Computed values

Task: estimate the DFT (PBE) result for Na3BiSe3 (P2_13, cubic) (1 GPa).
Answer: calculated Eg (direct) 1.889 eV

Task: estimate the DFT (PBE) result for AuCuSnBi (P3m1).
Answer: bulk modulus B0 73 GPa

Task: estimate the DFT (PBE) result for Sr2RhO2S2 (Imm2, orthorhombic) (under uniaxial strain of -0.75% in the [001] direction).
Answer: maximum first-shell S–neighbour separation r_max 2.583 Å and average lateral strain 0.194 %

Q: What does GFN1-xTB (tight binding) give for W4S7Se (Cm, monoclinic)?
A: The volume per atom is 17 Å3/atom.